Calculated properties

According to DFT (PBEsol), an atomic Cl adsorbate on the (111)-oriented surface of cubic Rh (space group Fm-3m, #225) (unreconstructed, with the B step (close-packed, with a triangular microfacet), on the vicinal (332) surface with terraces 12.3 Å wide, one Cl per 8.0 Å of step, with Cl at the step, in an hcp hollow, bonded to 1 Rh of the step's edge and 2 Rh of the terrace) has a height above the unrelaxed step edge of 1.80 Å, an offset from the unrelaxed step edge towards the lower terrace of -1.50 Å and a shortest Cl-Rh distance of 2.38 Å.
At the DFT (PBEsol) level, the band of the O-H stretch of weakly hydrogen-bonded OH bonded to Si (the lower in wavenumber of 2 such; one mode per cell) at the reacting site before the step O-H* + Si(nPr)Cl3 → O-Si(nPr)Cl2* + HCl on low-cristobalite SiO2(101) (single-silanol coverage: 4.9 nm⁻²) (1.6 nm² cell) (remark: such values missed their lab check in r2SCAN+rVV10) shows a harmonic wavenumber of 3493 cm-1.
At the RPBE on rescaled rev-vdW-DF2 geometries level, H_Al in Al3Ti(110) (Al termination, depth 4.0 Å) (H sits at the side of the vacancy, whose formation is included) (remark: the same calculation in rev-vdW-DF2 missed its lab check on pure metals) shows a substitution energy (H taken from gaseous ½ H2, Al returned to solid Al) of 2.04 eV.
According to PBEsol on r2SCAN geometries, interstitial W in MoC (space group P-6m2) (remark: not checked against measurements; it pushes an atom of Mo off its site) has a solution energy (against bulk W) of 8.81 eV.
At the DFT (r2SCAN) level, a Ga atom (with a share of the trapped electrons; neighbours O at 1.86, 1.91 and 2.05 Å; nearest metal Zn at 2.39 Å; 3.89 Å from the defect) at an O vacancy holding one H (charge -1; as H on metal; the missing O was bonded to 1 In, 1 Ga and 2 Zn; nearest metals Zn at 1.9 Å, Zn at 2.0 Å, Ga at 2.2 Å, In at 2.2 Å and Ga at 3.4 Å) in amorphous In-Ga-Zn-O (In:Ga:Zn = 1:4:1) (remark: not checked against measurements; a learned potential made the glass; metals trap two of the electrons, and in HSE06 such forms are almost never as stable as charge +1; includes a lasting rearrangement of the glass; without the cell's charged background, about 0.2 eV higher per unit of positive charge; with the core hole its sign may differ) shows an initial-state Ga 1s binding-energy shift (relative to its element's mean in the defect-free film) of 0.00 eV and an initial-state Ga 1s binding-energy shift (relative to the same atom without the defect) of -0.24 eV.
At the rev-vdW-DF2 level, the dissociation of adsorbed HCHO into adsorbed HCO and H on PF3-precovered Ir(111) (2.9 PF3 per nm²) (1.03 nm² cell) (remark: not checked against measurements) shows a reaction energy (each species adsorbed separately) of -0.58 eV.
At the LAK on r2SCAN geometries level, an O atom (bonded to 3 Ga; 2.81 Å from the defect) at an O vacancy (charge +2; the missing O was bonded to 3 Ga; nearest metals Ga at 1.7 Å, Ga at 2.4 Å, Ga at 2.7 Å, Ga at 2.9 Å and Ga at 3.2 Å) in a-GaZnO (Ga:Zn = 5:1) (remark: such values missed their lab check; a learned potential made the glass) shows a quadrupole coupling C_Q of ¹⁷O of 4.94 MHz.
At the r2SCAN ΔSCF on r2SCAN+rVV10 geometries level, a surface N atom (bonded to 3 Ga, and to C of the adsorbate; 0.1 Å below the adsorbate-free surface's top heavy atom) beside intact adsorbed CoCp(CO)2 on bare GaN(10-10) (coverage 1.01 per nm²) (remark: its lab check passed, but had no case like this) shows a core-level N 1s binding energy (from the vacuum level of the adsorbate-free surface, calibrated to one measured line) of 402.67 eV, a core-level N 1s binding-energy shift (relative to the substrate's own line) of 0.88 eV, an initial-state part of the N 1s shift (relative to the substrate's own line) of 0.52 eV and a final-state (screening) part of the N 1s shift (relative to the substrate's own line) of 0.36 eV.
According to PBEsol ΔSCF on r2SCAN+rVV10 geometries, a surface Si atom (bonded to 3 N, and to C of the adsorbate; 0.2 Å below the adsorbate-free surface's top heavy atom) beside reacted SiH(NMe2)3 (split into C6H18N3Si (on N and Si) and H (on N)) on bare β-Si3N4 (0001) surface (coverage 0.67 per nm²) (remark: its lab check passed, but had no case like this; the surface is metastable, as it has a lower form; other products may be lower) has a core-level Si 2p3/2 binding energy (from the vacuum level of the adsorbate-free surface, calibrated to one measured line) of 105.95 eV and a core-level Si 2p3/2 binding-energy shift (relative to the substrate's own line) of -0.77 eV.
At the DFT (r2SCAN) level, Si on Hf's site with added H near the interface of amorphous HfO2 on amorphous InGaZnO4 (2.6 Å into the amorphous HfO2 from interface 1) (remark: one site in one model; its depth differs with its charge; not checked against measurements) shows a binding energy (positive if bound) relative to interstitial H 5.6 Å into the amorphous HfO2 (Fermi level at the CBM of amorphous InGaZnO4) of 0.77 eV.
According to HISS, V_O defect in the interface region of a-La2O3 on a-HfO2 (5.4 Å into the amorphous HfO2 from interface 1, at a site bonded to 3 Hf) (remark: one site in one model; the carrier is trapped on other atoms nearby; the same calculation in HSE06 missed its lab check) has an effective correlation energy U (charge -1) of -0.86 eV.
According to PBEsol ΔSCF on r2SCAN+rVV10 geometries, an O atom (bonded to C and Ti; accepting 2 H bonds from O; one of 4 alike) of intact adsorbed Ti(OMe)4 on hydroxylated α-Al2O3(0001), with 15.3 bridging OH per nm² (coverage 0.73 per nm²) (remark: its lab check passed, but had no case like this) has a core-level O 1s binding energy (from the vacuum level of the adsorbate-free surface, calibrated to one measured line) of 536.17 eV and a core-level O 1s binding-energy shift (relative to the substrate's own line) of 1.83 eV.